Simulation summary

According to optB86b-vdW, MnNiN in P2/m (1 + 1 superlattice) has a calculated band gap of 0.0 eV.

At the DFT-PBEsol level, MgCdS2 in I-42d shows a calculated band gap of 2.1 eV.

According to hybrid DFT (HSE06), Cu2CdGeSe2S2 in Fmm2 (1 + 1 superlattice) has a calculated band gap of 1.3 eV.

At the DFT-PBEsol level, FeRuAlP in Pmm2 (superlattice with 2/2 periodicity) shows a calculated band gap of 0.0 eV.

According to hybrid DFT (HSE06), EuLiTeF in P4/nmm has a calculated band gap of 2.3 eV.

At the MS1 level, Sc2Te3 in I41md shows a calculated band gap of 1.9 eV.

According to hybrid DFT (HSE06), W2RuAg in P4/mmm has a calculated band gap of 0.0 eV.

At the DFT-PBEsol level, Y4AgAuMg2 in P4/nmm (superlattice with 2/2 periodicity) shows a calculated band gap of 0.0 eV.

According to hybrid DFT (HSE06), MoWGe4 in Cmmm (1 + 1 superlattice) has a calculated band gap of 0.0 eV.

At the LAK level, PtAuIn3 in P2/m (superlattice with 1/1 periodicity) shows a calculated band gap of 0.0 eV.

According to AM05, MgSc2O in R-3m has a calculated band gap of 0.0 eV.

At the hybrid DFT (HSE06) level, GePoTe in P21/m shows a calculated band gap of 0.0 eV.